Calculated properties

* ordered Hf0.5Zr0.5O2 in Pc, monoclinic, hafnium-site tantalum adjacent to hafnium-site scandium, polar orthorhombic phase, Hf and Zr in alternate (001) planes, charge -1, spin 1/2, about C1 symmetry, nucleus: Zr with 7 O at 2.04 to 2.26 Å, 3.44 Å from the atom with the most spin: r2SCAN on HSE06 geometries (remark: not checked against measurements; the sign means little, as η is near 1) quadrupolar coupling constant of ⁹¹Zr -18.2 MHz
* baddeleyite (ZrO2), zirconium-site ruthenium, charge +1, spin 3/2, about C1 symmetry, nucleus: Zr with 7 O at 2.04 to 2.25 Å, 3.2 Å from the atom with the most spin: DD-PBE0 on HSE06 geometries (remark: not checked against measurements; the sign means little, as η is near 1) quadrupolar coupling constant of ⁹¹Zr -19.3 MHz
* ZrSiO4 in I41/amd, vacancy of O, charge +1, spin 1/2, about Cs symmetry, nucleus: Zr with 7 O at 2.08 to 2.23 Å, 3.13 Å from the atom with the most spin: HSE06 (remark: this charge is never the stable one) quadrupolar coupling constant of ⁹¹Zr -40.7 MHz, quadrupole asymmetry parameter 0.25, atomic spin population (Voronoi partitioning) 0.047 electrons, site-projected net spin of s character (PAW sphere) 0.001 electrons, spin-up minus spin-down p occupation in the atom's PAW sphere 0.001 electrons, Nd↑ − Nd↓ in the atom's PAW sphere 0.017 electrons
* monoclinic HfO2 in P21/c, monoclinic, hafnium-site zirconium adjacent to hafnium-site titanium, charge -1, spin 1/2, about C1 symmetry, nucleus: Zr with 7 O at 2.03 to 2.29 Å, part of the defect, 3.85 Å from the atom with the most spin: PBEsol on HSE06 geometries (remark: not checked against measurements) quadrupolar coupling constant of ⁹¹Zr -29.1 MHz